Crystal  Symmetry  System  Functional  Result
W10GeSi5  C2  Al substituting for Si (next to 2 Ge and 8 W), 1 in 10  HSE  substitution energy 0.10 eV
CuGe<sub>2</sub>PdSr(100)  I-4m2  4.3 Å film  HSE12  theoretical band gap 0.00 eV
CaGaSc  P4/nmm  neutral vacant calcium site, 24-atom cell  r2SCAN+SOC  near-Fermi-level density of states (DOS, window half-width ≈ 0.4 eV) 0.770 states/eV per atom
Pt2Sn3  P63/mmc  Ag substituting for Sn (10-fold site), 5.56% Ag  r2SCAN+D3(BJ)  near-Fermi-level density of states (DOS, window half-width ≈ 0.4 eV) 0.303 states/eV per atom
GeSi<sub>3</sub>Sn<sub>2</sub>  P3m1  antimony incorporated on the tin sublattice (site 1 of 4), 1 in 12  optB88-vdW  near-Fermi-level density of states (DOS, window half-width ≈ 0.4 eV) 0.217 states/eV per atom
kyanite (Al<sub>2</sub>O<sub>5</sub>Si)  -  indium incorporated on the silicon sublattice (site 1 of 2), 1 in 4  DD-RSH-CAM  theoretical energy separation between the highest filled and lowest empty states 5.179 eV; net magnetic moment of the simulation cell (spin only) 1 μB; maximum atom-resolved spin moment 0.573 μB
KRhSeS  C2/m  -  HSE  theoretical band gap 1.97 eV
NbCoP  Pnma  (100) surface, 9.1 Å film  MACE-MPA-0 (machine-learned potential)  surface energy σ 2.56 J/m²